DFT results

Q: What does r²SCAN+rVV10 give for α-In2Se3-structured bilayer Ga2Te3 with cation coordination 6-4-4-6 and site sequence AcBbA BcCaB from bottom to top (stacking sequence read from the bottom up, capital letters denote anions) (remark: not checked against measurements; a layer's own planes slip at some shifts, so it may keep its form only by symmetry)?
A: The interlayer spacing d (between the facing atomic planes) is 3.530 Å, the electrostatic potential of the top vacuum region relative to the bottom one is -37.6 mV, the interlayer shear frequency ωS in the rigid-layer model is 10.6 cm^-1, the interlayer breathing frequency ωLB in the rigid-layer model is 18.4 cm^-1, the V_top − V_bottom (mean electrostatic potential at each layer's atoms) is -39.7 mV and the 2D electron density lost by the bottom layer to the top layer is 1.13 ×10¹² cm⁻².

Task: estimate the r²SCAN+rVV10 result for bilayer ZnI2 with CdI2-type layers in parallel AbC BcA registry (stacking sequence read from the bottom up, capital letters denote anions).
Answer: interlayer spacing d (between the facing atomic planes) 3.594 Å and interlayer breathing frequency ωLB in the rigid-layer model 23.4 cm^-1

Q: What does r²SCAN+rVV10 give for Te-In-In-Se-Se-In-In-Te (bottom to top) In2SeTe bilayer of GaSe-type layers in AbbA BccB stacking (stacking sequence read from the bottom up, capital letters denote anions) (remark: not checked against measurements)?
A: The interlayer spacing d (between the facing atomic planes) is 3.040 Å, the electrostatic potential of the top vacuum region relative to the bottom one is 24.7 mV, the interlayer shear frequency ωS in the rigid-layer model is 13.5 cm^-1, the interlayer breathing frequency ωLB in the rigid-layer model is 22.0 cm^-1, the V_top − V_bottom (mean electrostatic potential at each layer's atoms) is 22.9 mV and the 2D electron density lost by the bottom layer to the top layer is -0.11 ×10¹² cm⁻².

Task: estimate the rev-vdW-DF2 result for antiparallel bilayer GeI2 with AbC AcB stacking (stacking sequence read from the bottom up, capital letters denote anions) (remark: not checked against measurements; sensitive to the choice of valence shells).
Answer: interlayer spacing d (between the facing atomic planes) 3.377 Å